{"compound": "bare W(110) vs. amorphous Si3N4 (4.3 nm⁻² NH2, 4.3 nm⁻² NH)", "system": "initial uptake of bis(ethylbenzene)molybdenum after the inhibitor trimethoxy(propyl)silane (100 Pa; a layer with a one-molecule gap in each cell wherever it stays), precursor at 10 Pa", "method": "transition-state theory on r²SCAN+rVV10 (no better than guessing on published processes)", "remark": "this method missed its lab check on sticking probabilities; first steps on ideal surfaces, not a film's selectivity; one patch of a glass that a learned potential made; the slab has a lower form; this approach missed its lab check on selectivity", "log10 of the uptake rate on W(110) over that on Si3N4 (150 °C)": 18.2}